| Crystal | Symmetry | Theory | E_form [eV/atom] |
|---|---|---|---|
| Cd1 Li1 Na1 S2 Se2 Si1 | P1, No. 1 | GGA-PBEsol | -0.84 |